{"formula": "Sr2VWO6 (strontium vanadium tungsten oxide)", "sg": "No. 12", "xc": "r2SCAN+U shifted to the HSE06 gap", "refractive index n (λ → ∞)": 2.73, "electronic part of the relative permittivity (εel)": 7.58, "refractive index n (λ = 589 nm)": 2.73, "optical anisotropy Δn in the long-wavelength limit": 0.813, "refractive-index anisotropy at 589 nm": 1.522, "direct absorption onset at α = 1 μm⁻¹ [eV]": 1.12}
{"formula": "CsLaFeS3 (cesium lanthanum iron sulfide)", "sg": "No. 11", "xc": "r2SCAN+rVV10 shifted to the HSE06 gap", "refractive index n (λ → ∞)": 2.11, "electronic part of the relative permittivity (εel)": 4.47, "refractive index n (λ = 589 nm)": 2.34, "optical anisotropy Δn in the long-wavelength limit": 0.365, "refractive-index anisotropy at 589 nm": 0.856, "direct absorption onset at α = 1 μm⁻¹ [eV]": 2.37}
{"formula": "Ca6N3Se", "sg": "No. 11", "xc": "r2SCAN shifted to the HSE06 gap", "refractive index n (λ → ∞)": 2.51, "electronic part of the relative permittivity (εel)": 6.33, "refractive index n (λ = 589 nm)": 2.47, "optical anisotropy Δn in the long-wavelength limit": 0.158, "refractive-index anisotropy at 589 nm": 0.494, "direct absorption onset at α = 1 μm⁻¹ [eV]": 1.41}
{"formula": "Y2CoFeO6 (yttrium cobalt iron oxide)", "sg": "No. 12", "xc": "r2SCAN+U shifted to the HSE06 gap", "refractive index n (λ → ∞)": 2.28, "electronic part of the relative permittivity (εel)": 5.22, "refractive index n (λ = 589 nm)": 2.39, "optical anisotropy Δn in the long-wavelength limit": 0.049, "refractive-index anisotropy at 589 nm": 0.055, "Abbe no.": 15}
{"formula": "CdCoTeO6", "sg": "No. 163", "xc": "r2SCAN+U shifted to the HSE06 gap", "refractive index n (λ → ∞)": 2.29, "electronic part of the relative permittivity (εel)": 5.25, "refractive index n (λ = 589 nm)": 2.47, "optical anisotropy Δn in the long-wavelength limit": 0.236, "refractive-index anisotropy at 589 nm": 0.315, "Abbe no.": 7.6}
{"formula": "Tl2VCl6 (thallium vanadium chloride)", "sg": "No. 139", "xc": "r2SCAN+U+rVV10 shifted to the HSE06 gap", "refractive index n (λ → ∞)": 2.22, "electronic part of the relative permittivity (εel)": 4.95, "refractive index n (λ = 589 nm)": 2.44, "optical anisotropy Δn in the long-wavelength limit": 0.050, "refractive-index anisotropy at 589 nm": 0.225, "direct absorption onset at α = 1 μm⁻¹ [eV]": 1.90}
{"formula": "CsV4S8 (cesium vanadium sulfide)", "sg": "No. 5", "xc": "r2SCAN shifted to the HSE06 gap", "refractive index n (λ → ∞)": 3.44, "electronic part of the relative permittivity (εel)": 12.4, "refractive index n (λ = 589 nm)": 2.32, "optical anisotropy Δn in the long-wavelength limit": 1.837, "refractive-index anisotropy at 589 nm": 0.468, "direct absorption onset at α = 1 μm⁻¹ [eV]": 0.61}
{"formula": "BaBiF6", "sg": "P42/mcm", "xc": "r2SCAN shifted to the HSE06 gap", "refractive index n (λ → ∞)": 1.78, "electronic part of the relative permittivity (εel)": 3.20, "refractive index n (λ = 589 nm)": 1.34, "optical anisotropy Δn in the long-wavelength limit": 0.260, "refractive-index anisotropy at 589 nm": 0.410, "direct absorption onset at α = 1 μm⁻¹ [eV]": 1.53}
{"formula": "Tl2CoBr2F2", "sg": "C2/m", "xc": "r2SCAN+U+rVV10 shifted to the HSE06 gap", "refractive index n (λ → ∞)": 2.03, "electronic part of the relative permittivity (εel)": 4.11, "refractive index n (λ = 589 nm)": 2.09, "optical anisotropy Δn in the long-wavelength limit": 0.050, "refractive-index anisotropy at 589 nm": 0.058, "Abbe no.": 23}
{"formula": "Fr3FeH6", "sg": "Fm-3m", "xc": "r2SCAN shifted to the HSE06 gap", "refractive index n (λ → ∞)": 1.84, "electronic part of the relative permittivity (εel)": 3.40, "refractive index n (λ = 589 nm)": 1.88, "Abbe no.": 29, "direct absorption onset at α = 1 μm⁻¹ [eV]": 3.45, "calculated offset of the absorption onset above the band gap [eV]": 0.65}